DFT results

With PBE, we obtain for KCr2Cl5 [P4/mmm] a total magnetic moment per atom of 0.00 Bohr magnetons per atom.

With r2SCAN, we obtain for hexagonal Ti6Ga2B [P-62m] a total magnetic moment per atom of 0.00 Bohr magnetons per atom.

Calculations on VMnRu2 [Fm-3m] with PBE yield a total magnetic moment per atom of 0.98 Bohr magnetons per atom.

Calculations on Fe4NiP [P-3m1] with r2SCAN yield a total magnetic moment per atom of 1.83 Bohr magnetons per atom.